Simulation summary

r²SCAN+rVV10 predicts that the reaction C3H8(g) → CH(CH3)2* + H* (dissociative adsorption; CH(CH3)2 goes to the Ga atom and H to the N atom) at two top atoms that face each other across a trough (bare Ga and bare N) on clean GaN(10-10) (1.32 nm² cell) (remark: not checked against measurements) has an E_ads before reaction (negative = bound) of -0.51 eV and an E(product) − E(separated reactants) of -1.10 eV.
r²SCAN+rVV10 on rescaled rev-vdW-DF2 geometries predicts that outward diffusion of O at the Co/Si-terminated CoSi(100) surface (the most weakly bound atom of an adsorbed layer of 10.3 O atoms/nm² (8 per cell), with the others left on the surface, from its most stable site up to 2.15 Å deep to that on the surface) (remark: not checked against measurements; the slab may have a lower magnetic state; the highest saddle may be that of a move along the surface; the saddle leads to a state with another adatom moved) has an overall ΔE‡ (no ZPE correction) of 0.35 eV.
RPBE//r²SCAN+rVV10 gives the etch step CH2F2(g) → CH2F (on 1 O and 1 Zr) + F (on 2 Zr), with the surface's Zr-O parted (CH2F2 breaking its C-F bond) on m-ZrO2(001), clean surface (1.07 nm² slab cell) (remark: not checked against measurements; the surface is metastable, as it has a lower form) an E_ads before reaction (negative = bound) of 0.03 eV and an energy of the product relative to the separated reactants of -2.12 eV.
HISS predicts that near-interface N_O plus H in an a-SiO2/a-InGaZnO4 stack (z = 6.5 Å into amorphous InGaZnO4, with z = 0 at interface 1) (remark: one site in one model; the passivant doesn't stay bonded at the defect; includes a wider rearrangement of the stack; an unsure charge correction; not checked against measurements) has a binding energy Eb referenced to an isolated H atom, positive for a bound state, with the defect charge unchanged at +2 of 3.01 eV.